BaSrF2Cl2 in Imma, No. 74, uniaxial [010] strain of +1% by PBE+D3(BJ) => cell volume per atom 22 Å3/atom
Cd2PCl in R3m, No. 160, with the lattice vectors of Cd2AsCl by PBE+D3(BJ) => B0 24 GPa
h-BN in P63/mmc, No. 194, uniaxial [1-100] strain of -3% by rev-vdW-DF2 => elastic strain energy 21.97 meV per atom, uniaxial stress (tension positive) -26.32 GPa
In2SeS in P-6m2, No. 187, uniaxial [11-20] strain of -1% by PBE+D3(BJ) => unit-cell edge length c 16.52 Å, density 5.091 g/cm³, average nearest-neighbor distance ⟨dNN⟩ 2.593 Å, shortest bond length from S to its first coordination sphere 2.548 Å, longest S bond length in the first coordination shell 2.553 Å, mean strain normal to the load axis 0.262 %
PbSnZr2O6 in P4/mmm by SevenNet-0 (machine-learned potential) => C44 46.95 GPa
Fe3Co2Pt in P-3m1, No. 164 by EAM (force field) => cell volume per atom 11 Å3/atom
Sc2GaAlO6 in R3, No. 146 by DFT (PBEsol) => C33 302.0 GPa, C44 89.74 GPa, Poisson's ratio from the Hill-averaged bulk and shear moduli 0.300, longitudinal sound velocity vl (polycrystalline) 8.546 km/s, polycrystalline transverse sound velocity 4.569 km/s, θD from elastic constants 697.0 K
Mn2FePd3 in Cmmm, No. 65 by DFT-LDA (remark: doubtful) => cell volume per atom 13 Å3/atom
Hf2Ag in I4/mmm, No. 139, +3% (001) biaxial strain by DFT (PBEsol) => strain component in the direction normal to (001) -3.934 %
LiScHfZrO6 in I-4, No. 82 by DFT (PBE) => E_form -3.1 eV atom⁻¹
InBP2 in P3m1, No. 156 by MS2 (remark: doubtful: the gap is so narrow that the bands may be crossed or inverted) => theoretical smallest valence-to-conduction band gap at the same k-point 0.639 eV
Li2NbSe2 in P-4m2, No. 115, with the lattice vectors of Li2CrSe2 by DFT (PBEsol) => softest optical mode frequency at q = 0 (negative if unstable) 78.17 cm-1
ZnGeN2 in R-3m, No. 166, +0.5% (10-10) biaxial strain by DFT (PBEsol) => elastic strain energy 0.670 meV per atom, ⟨σ∥⟩ (tension positive) 2.205 GPa
In2GaAsSb2 in P3m1 by r2SCAN+D3(BJ) => E_form -0.3 eV atom⁻¹
Ba2SnGeTe4, 2D sheet by DFT-LDA (remark: doubtful) => conduction band minimum below the vacuum level 3.4 eV
HfV3Si3Ge in Pm, No. 6 by DFT (PBE) => density 6.910 g/cm³, average nearest-neighbor distance ⟨dNN⟩ 2.483 Å, cell length a 4.947 Å, lattice parameter b 3.739 Å, unit-cell edge length c 6.343 Å, interaxial angle β in the conventional cell 91.22 degrees
VHf2NbO8 in I-4, No. 82 by DFT (PBEsol) => E_form -3.0 eV atom⁻¹
Hf2MoTi2N5 in Imm2, No. 44 by DFT (PBE) => mean density of states in a window of roughly ±0.2 eV centred on EF 0.498 states/eV per atom
SiGe3 in P-4m2, No. 115, -3% (001) biaxial strain by PET-MAD-S 1.6 (machine-learned potential) => cell volume per atom 21 Å3/atom
B3AlP3As in P3m1 by DFT (PBEsol) => C44 72.37 GPa, Poisson's ratio from the Hill-averaged bulk and shear moduli 0.208, empirically predicted hardness HV 13.72 GPa, longitudinal sound velocity vl (polycrystalline) 8.562 km/s, polycrystalline transverse sound velocity 5.201 km/s, θD from elastic constants 709.1 K
Zr2TiN3 in P2/m, No. 10 by PW91 => E_form -2.0 eV atom⁻¹
TaMnPb2Si2 in C2/m, No. 12 by DFT (PBE) => magnetization M 0.6 μB per atom
WTeSe, 2D sheet by rev-vdW-DF2 => theoretical smallest valence-to-conduction band gap at the same k-point 1.314 eV
AlB3As4 in P-43m by GFN1-xTB (tight binding) (remark: doubtful: the gap is so narrow that the bands may be inverted) => electron effective mass m* 0.15 m0